| compound | symmetry | theory | surface formation energy [J/m²] |
|---|---|---|---|
| Zr2HfN(201) | #20 | r2SCAN | 2.0 |